Calculations on CsBaIrH6 (space group F-43m) with HSE06 yield a computed max. energy gap near EF of 4.152 eV and a computed occupied-unoccupied gap of 4.152 eV.

With PET-OMat-S (machine-learned potential), we obtain for YFe6Si6 (space group P6/mmm) an average volume per atom of 12.7 A^3/atom.